DFT results

amorphous SiO2 with 1.4 free OH per nm², etch step (*O)2SiF2 + HF(g) + H2O(g) → (*O)SiF3 + *OH + H2O(g) (HF breaking the Si-O back bond, with H2O as the proton's relay; once the site has reacted with 1 HF), at the Si that starts bonded to F at 1.58, F at 1.58, O at 1.59 and O at 1.61 Å, whose 1.61 Å bond breaks, 1.45 nm² cell / rev-vdW-DF2//r2SCAN+rVV10 (remark: not checked against measurements; one patch of a glass that a learned potential made; one site of one small amorphous model; other bonds change too; the surface is metastable, as it has a lower form) / reaction energy (from the separated reactants to the separated products) -0.85 eV / desorption energy of the gaseous product 0.55 eV
hydroxylated monoclinic HfO2(-111), with 2.3 terminal OH, 2.3 bridging OH and 2.3 H2O per nm², one impact of a neutral 50 eV Ar atom, incident along the normal, aimed at a point 0.1 Å from the highest Hf atom, on a line that passes 1.78 Å from O 1.0 Å below the top and 0.10 Å from Hf 2.1 Å below the top, slab at 0 K, depths below the host's highest atom, negative above it / r2SCAN molecular dynamics (remark: the pseudopotentials make the closest collision's repulsion too high; the total energy wasn't well conserved; one trajectory, not a mean) / gain in potential energy (at 0.8 fs) -0.03 eV / gain in potential energy (at 5 fs) -0.03 eV / gain in potential energy (at 9.2 fs) 0.17 eV / gain in potential energy (at 13.4 fs) 1.41 eV / gain in potential energy (at 17.6 fs) 8.96 eV / gain in potential energy (at 23.1 fs) 40.55 eV